Simulation summary

EuZnSbF (space group P4/nmm, #129) by PBEsol+SOC -> net magnetization 1.72 μ_B/atom
V5Se2 (space group I4/mmm, #139) by vdW-DF3-opt1 -> calculated band-gap energy 0.00 eV
HgInTeI (space group P3m1, #156), -1.6% biaxial strain in the (0001) plane by DFT-LDA -> average volume per atom 33.8 Å^3/atom
Sc8AsP3S4 (space group R-3m, #166) by DFT-LDA -> calculated band-gap energy 0.00 eV
Cs2IrF6 (space group P-3m1) by BLYP -> net magnetization 0.11 μ_B/atom
Zr4GeCdC2 (space group P-6m2) by PET-MAD-S 1.6 (machine-learned potential) -> GH 60.33 GPa, Young's modulus (Voigt–Reuss–Hill average) 154.6 GPa, elastic stiffness constant C11 230.1 GPa, elastic stiffness constant C12 59.77 GPa, elastic stiffness constant C13 66.30 GPa, elastic stiffness constant C33 217.0 GPa
Ca3PbSe4 (space group Imma, #74) by r²SCAN -> conduction-band effective mass 0.22 m_0
BaAgBiS3 (space group P2_1/m, #11) by GGA-PBEsol -> conduction-band effective mass 0.37 m_0
Sc4Ag2MgAl (space group R-3m, #166) by BLYP -> average DOS within approximately ±0.2 eV of the Fermi level 1.129 states/eV per atom
Mn2Cu9Sb (space group P4/mmm, #123) by r²SCAN -> net magnetization 0.75 μ_B/atom
TiPtO4 (space group P2/m) by GGA-PBEsol -> average DOS within approximately ±0.2 eV of the Fermi level 0.110 states/eV per atom, GH 66.45 GPa, Young's modulus (Voigt–Reuss–Hill average) 183.0 GPa, Poisson's ratio (Voigt–Reuss–Hill average) 0.377, longitudinal sound velocity vl (polycrystalline) 6.488 km/s, polycrystalline transverse sound velocity 2.882 km/s
Hg3ZnS2Se2 (space group Cmm2, #35) by MS2 -> median of the optical transition energies 3.056 eV